Simulation summary

## BiInS3 in P21/m, -1.6% (010) biaxial strain
DFT-PBEsol results
ε(0): 32.2

## RbO2Cl in Cmcm, (001) plane strained biaxially by +1%, remaining dimensions unchanged
DFT (r2SCAN) results
ε(0): 5.7

## SrGaAlS4 in P4/nbm
r²SCAN+D3(BJ)-ATM results
ε(0): 8.3

## Y2In2Se3S3 in P1
DFT (r2SCAN) results
ε(0): 19.1

## ZrPd2O6 in P-31m, ε_[1-100] = -1%, uniaxial
DFT-PBEsol results
remark: doubtful
ε(0): 23.0

## CaSc2O4 in P21/m
DFT-PBEsol results
ε(0): 18.4

## In4Si3GeO14 in Pm
DFT-PBEsol results
ε(0): 11.7

## BeZn2S3 in Imm2
DFT-PBEsol results
ε(0): 8.6

## ordered Mg0.75Cd0.25O in Pmmm, ε_[100] = -0.75%, uniaxial
DFT (r2SCAN) results
ε(0): 15.9

## YN in P63/mmc
DFT-PBEsol results
remark: doubtful
ε(0): 68.6

## SrLaNS in R3m
DFT-PBEsol results
ε(0): 25.5

## CaSc2SnO6 in R3
DFT (r2SCAN) results
ε(0): 14.6

## SrCaZrPbO6 in R3
DFT-PBEsol results
ε(0): 21.9

## MgGaAlSeSTe2 in P1, +1.5% (010) biaxial strain
DFT-PBEsol results
ε(0): 10.1

## Ba2CdH6 in P-3m1
DFT (r2SCAN) results
ε(0): 18.2

## Al5P3Se3 in Pmm2
DFT-PBEsol results
remark: doubtful
ε(0): 10.0

## theta-Al2O3 in C2/m, -1.5% uniaxial strain along [010]
DFT-PBEsol results
ε(0): 8.7
experimental value: unstrained Al2O3 (α, R-3c): static permittivity = 9.6 (298 K, 99% alumina ceramic)

## Mg2LuNbO6 in R3
DFT-PBEsol results
ε(0): 18.0

## KClF6 in R-3, ε_[11-20] = +0.75%, uniaxial
r²SCAN+D3(BJ) results
ε(0): 10.5

## Al3As2Sb in P3m1
DFT-PBEsol results
remark: doubtful
ε(0): 12.5

## Cs2KRhF6 in Fm-3m
DFT (r2SCAN) results
ε(0): 6.2

## BeCd2SeTe2 in Imm2
DFT (r2SCAN) results
ε(0): 11.1

## MgZn2C3N6 in C2/m
DFT-PBEsol results
ε(0): 14.2

## Rb2PdP2 in Cmcm
DFT-PBEsol results
remark: doubtful
ε(0): 12.1

## NaAlTe2 in C2
DFT (r2SCAN) results
ε(0): 5.0

## In4GaP5 in I-4
DFT-PBEsol results
remark: doubtful
ε(0): 14.1

## TeO3 in R-3c, +3% uniaxial strain along [0001]
DFT-PBEsol results
remark: doubtful
ε(0): 15.2

## ordered Mg0.5Hg0.5Se in R-3m
DFT (r2SCAN) results
ε(0): 9.0

## CsPbIrH6 in P3m1
DFT (r2SCAN) results
ε(0): 18.3

## NaCu2VSe4 in P-42m
DFT-PBEsol results
remark: doubtful
ε(0): 6.9

## AsPO4 in Cmcm
DFT-PBEsol results
remark: doubtful: two programs disagree under PBEsol
ε(0): 47.2

## Zn4TaNbN6 in C2
DFT-PBEsol results
ε(0): 31.8